Simulation summary

| Formula | Case | Functional | Remark | ⁶⁷Zn quadrupolar coupling constant C_Q [MHz] |
|---|---|---|---|---|
| melt-quenched amorphous InGaZnO₄ (quench rate 3 K/ps) | Zn atom (bonded to 5 O; 3.44 Å from the defect) at interstitial H (charge +1; as a hydroxyl; nearest metals Zn at 2.3 Å, Ga at 2.4 Å, Zn at 2.4 Å, In at 2.6 Å and Zn at 2.7 Å) | HSE06 on r2SCAN geometries | such values missed their lab check; a learned potential made the glass | 27.2 |